{"compound": "Ni3Cu2Al5", "space_group": "P4/mmm", "system": "(110) surface, 6.2 Å film", "method": "WC", "WF [eV]": 4.6}
{"compound": "hcp Pd", "system": "(10-10) surface plane, slab thickness = 4.7 Å", "method": "r²SCAN", "WF [eV]": 5.2, "experiment": "Pd (Fm-3m): work function 5.12 eV (given as chemical potential of solid metal)"}
{"compound": "FeRh", "system": "(110) film, about 11 Å thick, with In for the outermost Fe", "method": "GGA-PBE", "WF [eV]": 4.3}
{"compound": "Ni2SSe", "space_group": "P4mm", "system": "freestanding sheet, 1-layer slab", "method": "rev-vdW-DF2", "remark": "doubtful", "WF [eV]": 4.7}
{"compound": "ZrPtS2Se2", "system": "I substituting for S (next to 1 Pt and 2 Zr) in a sheet, 12.5% I", "method": "DFT-LDA", "remark": "doubtful", "WF [eV]": 5.5}
{"compound": "GeSiC", "space_group": "P3m1", "system": "(11-20) surface, 9.9 Å film", "method": "DFT-LDA", "WF [eV]": 4.6}
{"compound": "Ti4CN", "space_group": "I-4m2", "system": "(100) surface, 8.3 Å film", "method": "DFT-LDA", "WF [eV]": 3.6}
{"compound": "Zr3WRu2Si3", "space_group": "Amm2", "system": "(010) surface plane, slab thickness = 17.8 Å", "method": "GGA-PBE", "WF [eV]": 3.9}
{"compound": "Hf2CSi", "space_group": "Imm2", "system": "(100) surface plane, slab thickness = 9.3 Å", "method": "r²SCAN", "WF [eV]": 3.8}
{"compound": "In2GaAsSb2", "space_group": "Imm2", "system": "(010) surface plane, slab thickness = 5.7 Å", "method": "r²SCAN", "WF [eV]": 5.0}
{"compound": "TiNbO4", "space_group": "Cmmm", "system": "(100) surface plane, slab thickness = 13.2 Å", "method": "GGA-PBE", "WF [eV]": 4.8}
{"compound": "MoAl5", "space_group": "P6322", "system": "(10-10) surface, 12.7 Å film", "method": "r²SCAN", "WF [eV]": 4.1}
{"compound": "bcc Mo", "system": "(111) surface plane, slab thickness = 9.9 Å", "method": "BLYP", "WF [eV]": 3.3, "experiment": "work function 4.36 eV (bcc, single crystal, (111) face)"}
{"compound": "Li4MgHg2Ge", "space_group": "R3m", "system": "(11-20) surface plane, slab thickness = 11.4 Å", "method": "GGA-PBEsol", "WF [eV]": 3.7}
{"compound": "HfMoP", "space_group": "P-62m", "system": "(10-10) surface plane, slab thickness = 5.9 Å", "method": "GGA-PBEsol", "WF [eV]": 4.1}
{"compound": "Cu", "system": "thin (110)-oriented layer, about 8 Å thick, with palladium in place of the outermost copper", "method": "GGA-PBEsol", "WF [eV]": 4.8}
{"compound": "AlGaP2", "space_group": "Pmmn", "system": "(001) surface plane, slab thickness = 7.2 Å", "method": "GGA-PBEsol", "WF [eV]": 5.1}
{"compound": "Ta2SSe3", "space_group": "R3m", "system": "freestanding sheet, 1-layer slab", "method": "PBE+D3(BJ)", "WF [eV]": 5.5}
{"compound": "Co2NiSi6", "space_group": "I4/mmm", "system": "(100) surface plane, slab thickness = 3.8 Å", "method": "GGA-PBE", "WF [eV]": 4.8}
{"compound": "MgCdZn2O4", "space_group": "Amm2", "system": "(010) surface plane, slab thickness = 3.9 Å", "method": "DFT-LDA", "WF [eV]": 5.8}
{"compound": "Ni4InSb", "space_group": "P-6m2", "system": "(11-20) surface plane, slab thickness = 6.3 Å", "method": "DFT-LDA", "WF [eV]": 4.9}
{"compound": "CoPtPdNi", "space_group": "P4mm", "system": "(110) surface, 7.5 Å film", "method": "GGA-PBEsol", "WF [eV]": 5.1}
{"compound": "ZrMoIr2Si2", "space_group": "Pmc21", "system": "(010) surface plane, slab thickness = 7.2 Å", "method": "DFT-LDA", "WF [eV]": 4.1}
{"compound": "Co3Pt", "space_group": "Pm-3m", "system": "(111) surface, 4.2 Å film", "method": "r²SCAN", "WF [eV]": 5.0}